1. CaGa3Al (space group I4mm, #107), same cell size and shape as BaGa3Al: r2SCAN average nearest-neighbor distance 2.783 angstrom, average Ca-site bond length (16 nearest neighbors) 3.514 angstrom
2. LuAgSSe (space group R-3m, #166): PBEsol bulk modulus B0 74 GPa